Mg2LaZnHg [Cmcm] | PET-OMat-S (machine-learned potential) (remark: doubtful: the cell and its end members may not have kept one structure) | ΔE_mix vs. I4/mmm Mg2LaZn2 and I4/mmm Mg2LaHg2 2.864 meV atom⁻¹